Relaxed structures from a DFT study of Fe on Ga's site next to Li on Ga's site in Ga2O3 (C2/m); on the Ga site with 4 O at a mean 1.84 Å and the Ga site with 6 O at a mean 2.00 Å

They can include metastable forms, forms that only their symmetry keeps from distorting, and reference structures, such as a clean host or a free molecule. Many lattices were held, and may come from another functional. Learned potentials proposed many of the starting structures, and made any amorphous part.

A supercell with the defect (1 Fe, 66 Ga, 1 Li and 102 O atoms, net moment 5 μB), relaxed in HSE06:
170
Lattice="-3.3507 -4.5598 -11.2842 -1.3888 -12.1593 5.641 -10.8679 6.0797 -5.6454" pbc="T T T"
Ga -13.524 1.518 -15.267
O -13.08 -4.554 -13.484
O -13.078 -1.513 -13.497
O -13.071 1.518 -13.494
Ga -10.168 -3.028 -12.959
Ga -10.18 0.013 -12.943
O -9.191 -1.507 -12.658
O -9.194 -4.551 -12.647
Ga -13.413 -6.078 -12.332
Ga -13.418 -3.026 -12.345
Ga -13.417 0.005 -12.335
O -11.508 -6.074 -11.651
O -11.521 -3.032 -11.668
O -11.522 0.002 -11.651
O -5.396 -4.565 -11.639
O -13.553 -7.571 -10.893
O -7.446 -6.083 -10.925
O -13.561 -4.578 -10.903
O -7.449 -3.042 -10.92
O -13.577 -1.524 -10.928
Ga -11.658 -7.639 -10.306
Ga -5.554 -6.083 -10.252
Ga -11.662 -4.495 -10.291
Ga -11.68 -10.646 -10.229
Ga -5.564 -3.048 -10.233
Ga -11.688 -1.503 -10.224
Ga -11.68 1.535 -10.248
O -9.773 -7.585 -9.891
O -3.643 -6.081 -9.914
O -9.772 -4.568 -9.906
O -9.771 -1.521 -9.92
O -9.768 1.514 -9.922
Ga -8.779 -9.114 -9.631
Ga -8.766 -6.074 -9.614
Ga -8.78 -3.036 -9.611
Ga -8.784 -0.004 -9.619
O -12.026 -12.155 -9.078
O -11.979 -9.1 -9.076
O -5.899 -7.611 -9.107
O -11.929 -6.08 -9.06
O -5.904 -4.572 -9.081
O -12.012 -3.034 -9.09
O -5.883 -1.525 -9.077
O -12.025 0.014 -9.083
O -12.012 3.052 -9.098
O -8.32 -12.159 -7.85
O -8.266 -3.022 -7.859
O -8.305 -9.117 -7.843
O -8.263 -6.101 -7.849
O -8.321 0.003 -7.85
Ga -5.446 -10.648 -7.316
Ga -11.531 -9.085 -7.302
Ga -5.453 -7.604 -7.34
Ga -5.463 -4.564 -7.304
Ga -11.521 -3.115 -7.303
Ga -5.423 -1.52 -7.299
Ga -11.555 -0.017 -7.31
Ga -11.561 3.038 -7.324
Li -11.526 -6.054 -7.097
O -4.456 -12.164 -7.014
O -10.566 -10.631 -7.023
O -4.468 -9.118 -7.013
O -10.384 -7.639 -7.001
O -4.474 -6.09 -7.013
O -10.509 -4.559 -7.011
O -4.457 -3.056 -7.021
O -10.572 -1.533 -7.029
O -10.576 1.516 -7.022
O -10.571 4.555 -7.005
Ga -8.667 -13.685 -6.692
Ga -8.668 -10.663 -6.672
Fe -8.679 -7.611 -6.697
Ga -8.699 -4.543 -6.706
Ga -2.537 -3.033 -6.691
Ga -8.668 -1.521 -6.694
Ga -8.664 1.518 -6.692
O -6.857 -7.618 -6.077
O -6.78 -13.687 -6.013
O -6.782 -10.645 -6.008
O -12.882 -9.112 -6.032
O -6.803 -4.567 -6.004
O -6.769 -1.508 -6.005
O -6.769 1.522 -6.007
O -12.966 -6.089 -5.909
O -8.831 -12.167 -5.277
O -8.821 -9.148 -5.259
O -8.817 -6.118 -5.271
O -2.704 -4.566 -5.284
O -8.818 -3.012 -5.264
O -2.733 -1.572 -5.283
O -8.829 0.009 -5.281
O -8.825 3.044 -5.282
Ga -6.942 -12.176 -4.596
Ga -6.957 -9.15 -4.573
Ga -13.088 -7.554 -4.612
Ga -6.963 -6.059 -4.585
Ga -6.953 -3.028 -4.601
Ga -6.938 0.004 -4.603
Ga -6.939 3.042 -4.599
O -5.038 -15.207 -4.275
O -5.035 -12.161 -4.287
O -5.045 -9.115 -4.301
O -11.16 -7.606 -4.286
O -5.049 -6.083 -4.294
O -5.051 -3.048 -4.265
O -11.156 -1.518 -4.269
O -5.032 0.004 -4.264
O -11.156 1.519 -4.274
O -11.158 -4.559 -4.241
Ga -4.063 -13.686 -3.982
Ga -4.064 -10.635 -3.984
Ga -10.186 -9.122 -3.976
Ga -4.054 -7.599 -3.988
Ga -10.186 -6.085 -4
Ga -4.051 -4.563 -3.994
Ga -10.171 -3.041 -3.984
Ga -4.055 -1.526 -3.987
Ga -10.167 -0.001 -3.984
Ga -10.17 3.04 -3.992
O -7.264 -7.605 -3.453
O -7.274 -10.661 -3.425
O -7.302 -4.552 -3.434
O -7.283 -1.509 -3.435
O -7.287 1.526 -3.441
O -3.576 -13.683 -2.222
O -3.577 -10.642 -2.227
O -9.708 -9.121 -2.209
O -3.6 -7.6 -2.218
O -9.713 -6.088 -2.217
O -3.604 -4.566 -2.216
O -9.718 -3.037 -2.198
O -3.609 -1.524 -2.208
O -3.601 1.521 -2.205
Ga -6.824 -7.608 -1.669
Ga -6.818 -4.561 -1.673
Ga -6.818 -1.513 -1.67
Ga -6.802 -10.657 -1.649
O -5.806 -12.17 -1.372
O -5.833 -9.122 -1.388
O -5.844 -6.083 -1.379
O -5.847 -3.04 -1.358
O -11.964 -4.557 -1.35
Ga -3.911 -9.128 -1.051
Ga -10.051 -7.602 -1.053
Ga -3.927 -6.088 -1.055
Ga -10.059 -4.571 -1.069
Ga -3.927 -3.043 -1.056
Ga -3.928 -0.001 -1.054
Ga -3.863 -12.162 -1.044
O -2.032 -9.113 -0.377
O -8.163 -7.594 -0.367
O -2.037 -6.076 -0.373
O -8.165 -4.561 -0.374
O -2.038 -3.043 -0.381
O -4.118 -10.601 0.354
O -4.091 -7.589 0.354
O -10.211 -6.066 0.367
O -4.097 -4.558 0.357
Ga -2.205 -10.679 1.019
Ga -2.196 -7.622 1.03
Ga -2.196 -4.574 1.025
O -6.424 -9.109 1.375
O -6.413 -6.074 1.376
Ga -5.431 -10.633 1.656
Ga -5.421 -7.598 1.657
O -2.541 -9.134 2.192
O -2.546 -6.087 2.194
O -2.582 -12.157 2.257
Ga -2.083 -12.161 4
Ga -2.092 -9.127 3.964

A supercell with the defect (1 Fe, 66 Ga, 1 Li and 102 O atoms, net moment 7 μB), relaxed in HSE06:
170
Lattice="-3.3507 -4.5598 -11.2842 -1.3888 -12.1593 5.641 -10.8679 6.0797 -5.6454" pbc="T T T"
Ga -13.542 1.526 -15.262
O -13.068 -4.554 -13.498
O -13.065 -1.519 -13.494
O -13.053 1.526 -13.5
Ga -10.181 -3.041 -12.944
Ga -10.181 -0.003 -12.948
O -9.197 -1.521 -12.657
O -9.197 -4.56 -12.647
Ga -13.429 -6.068 -12.348
Ga -13.413 -3.037 -12.333
Ga -13.405 0.003 -12.339
O -11.545 -6.08 -11.654
O -5.391 -4.551 -11.653
O -11.519 -0.002 -11.655
O -11.523 -3.041 -11.649
O -13.61 -7.598 -10.931
O -7.423 -6.067 -10.922
O -13.577 -4.558 -10.924
O -7.451 -3.04 -10.917
O -13.574 -1.517 -10.92
Ga -11.758 -10.64 -10.273
Ga -11.764 -7.599 -10.271
Ga -5.535 -6.082 -10.243
Ga -11.687 -4.556 -10.245
Ga -5.567 -3.037 -10.24
Ga -11.686 -1.52 -10.239
Ga -11.68 1.518 -10.244
O -9.765 -7.587 -10.01
O -3.635 -6.077 -9.911
O -9.772 -4.557 -9.918
O -9.773 -1.518 -9.912
O -9.77 1.516 -9.933
Li -8.605 -9.125 -9.643
Ga -8.731 -6.042 -9.634
Ga -8.787 -3.035 -9.614
Ga -8.78 0.002 -9.625
O -12.007 -12.147 -9.09
O -12.003 -9.123 -9.108
O -5.877 -7.584 -9.07
O -12.016 -6.088 -9.095
O -5.891 -4.558 -9.081
O -12.027 -3.041 -9.08
O -5.899 -1.516 -9.079
O -12.018 -0.001 -9.085
O -12.013 3.039 -9.089
O -8.336 -12.163 -7.852
O -8.318 -6.065 -7.871
O -8.319 -9.154 -7.824
O -8.32 -3.05 -7.842
O -8.32 -0.002 -7.85
Ga -5.453 -13.673 -7.31
Ga -5.45 -10.634 -7.305
Ga -11.565 -9.124 -7.326
Ga -5.431 -7.595 -7.294
Ga -11.584 -6.075 -7.311
Ga -5.439 -4.557 -7.307
Ga -11.559 -3.043 -7.307
Ga -5.44 -1.52 -7.305
Ga -11.543 -0.011 -7.314
Ga -11.551 3.039 -7.315
O -10.573 -10.644 -7.074
O -10.597 -7.595 -7.089
O -4.461 -12.158 -7.015
O -4.45 -9.121 -7.011
O -4.443 -6.07 -7.011
O -10.579 -4.567 -7.021
O -4.447 -3.038 -7.017
O -10.557 -1.533 -7.025
O -10.566 1.516 -7.029
O -10.574 4.567 -7.034
Fe -8.64 -7.672 -6.769
Ga -8.677 -13.681 -6.682
Ga -8.653 -10.619 -6.702
Ga -8.669 -4.572 -6.672
Ga -2.535 -3.037 -6.69
Ga -8.655 -1.525 -6.69
Ga -8.662 1.515 -6.685
O -6.787 -13.679 -6.009
O -6.767 -10.652 -5.989
O -12.9 -9.122 -6.021
O -6.739 -7.591 -5.97
O -12.912 -6.079 -6.009
O -6.769 -4.554 -5.998
O -6.776 -1.518 -6.001
O -6.775 1.521 -6
O -8.836 -12.161 -5.288
O -8.815 -6.035 -5.26
O -2.698 -4.557 -5.292
O -8.819 -3.044 -5.268
O -2.701 -1.525 -5.277
O -8.827 -0.002 -5.275
O -8.834 3.037 -5.275
O -8.82 -9.143 -5.231
Ga -6.95 -12.15 -4.598
Ga -6.944 -9.114 -4.584
Ga -13.066 -7.602 -4.605
Ga -6.946 -6.082 -4.594
Ga -6.937 -3.047 -4.59
Ga -6.94 -0.004 -4.591
Ga -6.942 3.038 -4.596
O -5.046 -15.196 -4.27
O -5.04 -12.152 -4.263
O -5.031 -9.116 -4.255
O -11.153 -7.6 -4.298
O -5.038 -6.078 -4.256
O -11.166 -4.561 -4.272
O -5.034 -3.033 -4.268
O -11.145 -1.527 -4.275
O -5.029 -0.003 -4.267
O -11.173 1.52 -4.281
Ga -4.072 -13.674 -3.974
Ga -4.048 -10.636 -3.978
Ga -10.174 -9.123 -3.977
Ga -4.047 -7.594 -3.973
Ga -10.167 -6.08 -3.995
Ga -4.047 -4.558 -4.008
Ga -10.169 -3.047 -3.985
Ga -4.038 -1.522 -3.974
Ga -10.182 0.006 -3.989
Ga -10.182 3.033 -3.984
O -7.28 -10.64 -3.425
O -7.269 -7.586 -3.409
O -7.227 -4.557 -3.392
O -7.266 -1.531 -3.423
O -7.278 1.52 -3.435
O -3.581 -13.676 -2.209
O -3.584 -10.637 -2.204
O -9.721 -9.124 -2.203
O -3.626 -7.572 -2.19
O -9.724 -6.081 -2.214
O -3.612 -4.557 -2.245
O -9.722 -3.038 -2.209
O -3.625 -1.545 -2.192
O -3.596 1.516 -2.203
Ga -6.823 -10.644 -1.657
Ga -6.83 -7.609 -1.643
Ga -6.829 -4.56 -1.609
Ga -6.837 -1.513 -1.649
O -5.837 -12.164 -1.367
O -5.84 -9.123 -1.355
O -11.985 -4.556 -1.384
O -5.885 -6.087 -1.17
O -5.885 -3.03 -1.178
Ga -10.069 -7.607 -1.062
Ga -10.087 -4.56 -1.077
Ga -3.93 -12.156 -1.043
Ga -3.923 -9.109 -1.049
Ga -3.891 -6.036 -1.01
Ga -3.895 -3.082 -1.011
Ga -3.928 -0.009 -1.049
O -2.034 -9.129 -0.37
O -8.191 -7.6 -0.366
O -1.994 -6.127 -0.374
O -8.212 -4.557 -0.365
O -1.998 -2.994 -0.371
O -3.995 -4.559 0.277
O -4.094 -10.64 0.364
O -4.07 -7.611 0.367
O -10.254 -6.077 0.351
Ga -2.207 -10.638 1.046
Ga -2.179 -7.598 1.036
Ga -2.24 -4.557 1.058
O -6.414 -6.089 1.262
O -6.414 -9.113 1.373
Ga -5.435 -10.641 1.662
Ga -5.375 -7.622 1.662
O -2.553 -12.164 2.2
O -2.548 -9.118 2.199
O -2.526 -6.094 2.204
Ga -2.097 -12.16 3.973
